Simulation summary

theta-aluminum(III) oxide, magnesium at the aluminum position, charge state 0, total spin 1/2, Al site with CN = 6 (avg. Al–O 1.93 Å), point group ≈ C1; r2SCAN on HSE06 geometries (remark: HSE06, which gave the structure, may spread the hole too far); combined contribution of all aluminum atoms to the net spin magnetisation: -0.02 electrons; combined contribution of all magnesium atoms to the net spin magnetisation: 0.00 electrons; combined contribution of all oxygen atoms to the net spin magnetisation: 1.02 electrons
2H-aluminium nitride, complex of oxygen at the nitrogen position and hafnium at the aluminum position, q = +1, S = 1/2, approximately C1 symmetry; PBEsol on HSE06 geometries; combined contribution of all aluminum atoms to the net spin magnetisation: 0.33 electrons; combined contribution of all hafnium atoms to the net spin magnetisation: 0.31 electrons; combined contribution of all nitrogen atoms to the net spin magnetisation: 0.27 electrons; combined contribution of all oxygen atoms to the net spin magnetisation: 0.09 electrons